When La3ScO6 in R3, No. 146 is calculated with MACE-MPA-0 (machine-learned potential), the S-wave velocity of the polycrystalline material is 2.813 km/s and the θ_D from the mean sound velocity is 372.1 K.
We ran GGA-PBEsol on Fe8Zn in I4/mmm, No. 139 and found that its S-wave velocity of the polycrystalline material is 3.066 km/s and its θ_D from the mean sound velocity is 456.3 K.